Computed values

compound & system & theory & remark & estimated outward kinetic energy of the ejected TiH after a recoil of 8.8 eV [eV] & estimated outward kinetic energy of the ejected TiH after a recoil of 9.292 eV [eV] & estimated outward kinetic energy of the ejected TiH after a recoil of 11.23 eV [eV] \\
\hline
clean TiN(100) surface after addition of 8.4 H/nm² & recoil ejection of TiH from the surface, collective outward surface-normal kick of TiH, 4 Ti-N and 1 Ti-H substrate bonds, Ti 2.78 Å below the highest atom, 0.71 nm² cell, 0 K & r2SCAN molecular dynamics & not checked against measurements & 0.12 & 0.68 & 2.56 \\